As substituting for Ga near the pseudomorphic In0.5Ga0.5As/InP(001) interface, 5.2 Å into the In0.5Ga0.5As from interface 1, at a site bonded to 4 As, Fermi level at the VBM of In0.5Ga0.5As, against grey As and α-Ga by HISS (remark: one site in one model; a hybrid's energy for a metal is a doubtful reference; not checked against measurements) -> defect formation energy E_f for q = +2 1.50 eV, defect formation energy E_f for q = +1 1.84 eV, defect formation energy E_f for q = 0 2.49 eV
atomic H coadsorbed with a pre-existing Ta adlayer (15.8 atoms nm⁻²) on Al-terminated Al3Ta(110), simulation cell of 1.4 nm² in the surface plane by r2SCAN+rVV10//rev-vdW-DF2 (remark: the same calculation in rev-vdW-DF2 missed its lab check on clean surfaces) -> formation energy E_f with respect to gaseous H2 -1.27 eV, coverage-induced change in adsorption energy from the clean surface (positive if weaker) -1.32 eV
Ni(dmap) adsorbed on Al-terminated NiAl(100), dmap: 1-dimethylamino-2-propoxide by rev-vdW-DF2 (remark: this method missed its lab check) -> E_form (ref. Ni(s), CH4(g), H2O(g), NH3(g), H2(g)) 1.44 eV
nitrogen on the oxygen site near the interface of a-HfO2 on a-InGaZn4O7, 0.7 Å into the amorphous HfO2 from interface 2, at a site bonded to 3 Hf, Fermi level at the VBM of amorphous InGaZn4O7, against N2 molecules and O2 molecules by HSE06 hybrid DFT (remark: one site in one model; not checked against measurements) -> defect formation energy E_f for q = 0 5.34 eV, defect formation energy E_f for q = -1 7.44 eV
acac adsorbed on Al-terminated RuAl(100) precovered with 7.4 Al per nm², 1.61 nm² cell, acac: acetylacetonate by r2SCAN+rVV10//rev-vdW-DF2 (remark: the same calculation in rev-vdW-DF2 missed its lab check on clean surfaces) -> formation energy referenced to gas-phase CH4, H2O and H2 2.89 eV
extra O atom at an interstitial site near the amorphous Al2O3/amorphous In3GaZn2O8 interface, 2.9 Å into the amorphous Al2O3 from interface 2, bonded to 2 Al + 1 In at charge +2, bonded to 2 Al + 1 Zn at charge -2, Fermi level at the VBM of amorphous In3GaZn2O8, against O2 molecules by HSE06 hybrid DFT (remark: one site in one model; its depth differs with its charge; not checked against measurements) -> defect formation energy E_f for q = -1 3.21 eV
Ti(CH3)2 on (131)-oriented C54 TiSi2 with a mixed Si/Ti terminating layer (crystal axes chosen so that a < b < c) by r2SCAN+rVV10//rev-vdW-DF2 (remark: the same calculation in rev-vdW-DF2 missed its lab check) -> ΔE_f (vs. Ti(s), CH4(g), H2(g)) -0.96 eV
H interstitial near Si3N4 on both polar faces of GaN, 5.0 Å deep in amorphous Si3N4, from the Ga-face GaN(0001) interface (no. 1), bonded to 1 N (charge +1) or 1 Si (charge -1), E_F at the GaN valence-band edge, referred to H2 molecules by HISS (remark: one site in one model; not checked against measurements) -> defect formation energy E_f for q = 0 2.14 eV, defect formation energy E_f for q = -1 3.91 eV
SiCH3 adsorbed on Sc/Si-terminated ScSi(010) (axes c < a < b) by r2SCAN+rVV10//rev-vdW-DF2 (remark: the same calculation in rev-vdW-DF2 missed its lab check) -> formation energy referenced to gas-phase CH4, SiH4 and H2 -0.12 eV
one added water molecule (whole or as two hydroxyls) in amorphous In-Ga-Zn oxide (In:Ga:Zn = 2:1:2), at a site beside a void where it rests at charge 0 as two hydroxyls, with O bonded to Ga at 1.85 Å, Zn at 1.97 Å, and O bonded to Zn at 2.01 Å, In at 2.13 Å, Fermi level at the conduction band minimum, against water vapour by DD-PBE0 (remark: a learned potential made the glass; not checked against measurements, and a related check on crystals missed; without dispersion; one site in one model) -> E^f (q = 0) -0.84 eV
substitutional fluorine impurity (F_O) in an amorphous oxide of Ga and Zn in the atomic ratio 5:1, in place of an O atom that had three Ga neighbors at 1.86, 1.86 and 1.95 Å, Fermi level at the bottom of the conduction band, with 1/2 F2 and 1/2 O2 as references by DD-PBE0 (remark: a learned potential made the glass; not checked against measurements; one site in one model) -> E^f (q = +1) 0.64 eV, E^f (q = -1) -0.96 eV
COOH adsorbate on Ru(0001) with a preadsorbed chd density of 1.9 nm⁻², 1.59 nm² cell, chd: 1,3-cyclohexadiene by r2SCAN+rVV10//rev-vdW-DF2 (remark: the same calculation in rev-vdW-DF2 missed its lab check on clean surfaces) -> formation energy referenced to gas-phase H2O, CH4 and H2 1.11 eV